DFT results

## cluster of 4 Ti atoms on a MoS2 monolayer, lowest-lying isomer found, unreacted with the support
PBEsol results
remark: the same calculation in r2SCAN+rVV10 missed its lab check; rests on an intact structure that is metastable against reacting with the surface
cluster binding energy per atom vs. separated adatoms on the surface (positive = bound): 1.36 eV
ΔE for detaching one adatom to infinite separation on the surface: 0.90 eV
energy per metal atom referenced to the bulk phase of the metal: 1.43 eV
E_bind per atom, free-atom reference (positive = stable): 4.40 eV
fragmentation energy into adsorbed clusters of 2 and 2 atoms: 2.56 eV

## a 5-atom Pd cluster on graphene, lowest form found, unreacted with the surface
r²SCAN+rVV10 results
remark: this method missed its lab check
cluster binding energy per atom vs. separated adatoms on the surface (positive = bound): 0.93 eV
ΔE for detaching one adatom to infinite separation on the surface: 1.44 eV
E_bind per atom, free-atom reference (positive = stable): 2.44 eV
fragmentation energy into adsorbed clusters of 3 and 2 atoms: 2.55 eV

## a 2-atom Ir cluster on α-cristobalite SiO2(101) with 4.9 Si-CH3 per nm², lowest form found, unreacted with the surface
HSE06+D3(BJ)//r²SCAN+rVV10 results
remark: the same calculation in r2SCAN+rVV10 missed its lab check; rests on an intact structure that is metastable against reacting with the surface
cluster binding energy per atom vs. separated adatoms on the surface (positive = bound): 1.74 eV
ΔE for detaching one adatom to infinite separation on the surface: 3.48 eV
E_bind per atom, free-atom reference (positive = stable): 2.31 eV

## cluster of 3 Bi atoms on Cu(111), lowest-lying isomer found, unreacted with the support
PBEsol results
remark: the same calculation in r2SCAN+rVV10 missed its lab check
cluster binding energy per atom vs. separated adatoms on the surface (positive = bound): 0.30 eV
ΔE for detaching one adatom to infinite separation on the surface: 0.54 eV
E_bind per atom, free-atom reference (positive = stable): 3.56 eV

## Pt_4 cluster on the clean AlN(10-10) surface, lowest-lying isomer found, unreacted with the support
rev-vdW-DF2 results
remark: the same calculation in r2SCAN+rVV10 missed its lab check; a larger cell may hold a lower, longer shape
cluster binding energy per atom vs. separated adatoms on the surface (positive = bound): 0.65 eV
ΔE for detaching one adatom to infinite separation on the surface: 1.18 eV
energy per metal atom referenced to the bulk phase of the metal: 1.04 eV
fragmentation energy into adsorbed clusters of 2 and 2 atoms: 1.79 eV

## Ru_5 adsorbed on NH-for-N substituted TiN(111) (the next N layer fully replaced by NH), lowest-lying isomer found, unreacted with the support
PBEsol results
remark: the same calculation in r2SCAN+rVV10 missed its lab check; a much lower form may have been missed; rests on an intact structure that is metastable against reacting with the surface; an idealized termination
cluster binding energy per atom vs. separated adatoms on the surface (positive = bound): 0.36 eV
ΔE for detaching one adatom to infinite separation on the surface: 0.63 eV
energy per metal atom referenced to the bulk phase of the metal: 2.96 eV
E_bind per atom, free-atom reference (positive = stable): 4.81 eV

## Co_5 on ML 1T-HfS2, lowest-lying isomer found, unreacted with the support
r²SCAN+rVV10 results
remark: this method missed its lab check; rests on an intact structure that is metastable against reacting with the surface; the flat form isn't level
cluster binding energy per atom vs. separated adatoms on the surface (positive = bound): -0.18 eV
ΔE for detaching one adatom to infinite separation on the surface: -0.58 eV
E_bind per atom, free-atom reference (positive = stable): 3.37 eV
fragmentation energy into adsorbed clusters of 3 and 2 atoms: 0.02 eV

## a 3-atom Au cluster on bare TiC(100), lowest form found, unreacted with the surface
PBEsol results
remark: the same calculation in r2SCAN+rVV10 missed its lab check
cluster binding energy per atom vs. separated adatoms on the surface (positive = bound): 0.65 eV
ΔE for detaching one adatom to infinite separation on the surface: 1.25 eV
energy per metal atom referenced to the bulk phase of the metal: 0.64 eV
E_bind per atom, free-atom reference (positive = stable): 3.09 eV

## 2-atom Ag cluster on a single sheet of h-BN, lowest-lying isomer found, unreacted with the support
r²SCAN+rVV10 results
remark: this method missed its lab check
cluster binding energy per atom vs. separated adatoms on the surface (positive = bound): 0.89 eV
ΔE for detaching one adatom to infinite separation on the surface: 1.78 eV
energy per metal atom referenced to the bulk phase of the metal: 1.99 eV
E_bind per atom, free-atom reference (positive = stable): 1.19 eV

## cluster of 3 Ir atoms on Mo(110), lowest-lying isomer found, unreacted with the support
r²SCAN+rVV10 results
remark: this method missed its lab check
cluster binding energy per atom vs. separated adatoms on the surface (positive = bound): 0.13 eV
ΔE for detaching one adatom to infinite separation on the surface: 0.35 eV
energy per metal atom referenced to the bulk phase of the metal: 0.03 eV
E_bind per atom, free-atom reference (positive = stable): 7.55 eV

## Cu 5-mer on clean Si(100) reconstructed p(2×2) with buckled dimers, lowest-lying isomer found, unreacted with the support
PBEsol results
remark: the same calculation in r2SCAN+rVV10 missed its lab check; rests on an intact structure that is metastable against reacting with the surface
cluster binding energy per atom vs. separated adatoms on the surface (positive = bound): 0.27 eV
energy per metal atom referenced to the bulk phase of the metal: 0.49 eV
E_bind per atom, free-atom reference (positive = stable): 3.58 eV
fragmentation energy into adsorbed clusters of 3 and 2 atoms: 0.54 eV

## a 3-atom Mo cluster on monolayer 1T-SnS2, lowest form found, unreacted with the surface
PBEsol results
remark: the same calculation in r2SCAN+rVV10 missed its lab check; a much lower form may have been missed; rests on an intact structure that is metastable against reacting with the surface; the flat form isn't level
cluster binding energy per atom vs. separated adatoms on the surface (positive = bound): -0.20 eV
energy per metal atom referenced to the bulk phase of the metal: 2.31 eV
E_bind per atom, free-atom reference (positive = stable): 4.81 eV

## cluster of 2 Ta atoms on Ru(0001), lowest-lying isomer found, unreacted with the support
r²SCAN+rVV10 results
remark: this method missed its lab check
cluster binding energy per atom vs. separated adatoms on the surface (positive = bound): -0.10 eV
ΔE for detaching one adatom to infinite separation on the surface: -0.20 eV
energy per metal atom referenced to the bulk phase of the metal: 0.36 eV
E_bind per atom, free-atom reference (positive = stable): 7.95 eV

## Ru_2 cluster on the clean ZrN(100) surface, lowest-lying isomer found, unreacted with the support
r²SCAN+rVV10 results
remark: this method missed its lab check
cluster binding energy per atom vs. separated adatoms on the surface (positive = bound): 0.32 eV
ΔE for detaching one adatom to infinite separation on the surface: 0.64 eV
energy per metal atom referenced to the bulk phase of the metal: 1.81 eV
E_bind per atom, free-atom reference (positive = stable): 4.86 eV

## W_3 cluster on the clean MgO(100) surface, lowest-lying isomer found, unreacted with the support
PBEsol results
remark: the same calculation in r2SCAN+rVV10 missed its lab check; a lower structure may have been missed; the flat form isn't level
cluster binding energy per atom vs. separated adatoms on the surface (positive = bound): 3.03 eV
ΔE for detaching one adatom to infinite separation on the surface: 4.44 eV
energy per metal atom referenced to the bulk phase of the metal: 4.47 eV
E_bind per atom, free-atom reference (positive = stable): 4.68 eV

## Ni_2 on clean β-Si3N4(0001), lowest-lying isomer found, unreacted with the support
HSE06+D3(BJ)//r²SCAN+rVV10 results
remark: the same calculation in r2SCAN+rVV10 missed its lab check; the surface is metastable, as it has a lower form
cluster binding energy per atom vs. separated adatoms on the surface (positive = bound): 0.03 eV
ΔE for detaching one adatom to infinite separation on the surface: 0.06 eV
E_bind per atom, free-atom reference (positive = stable): 3.99 eV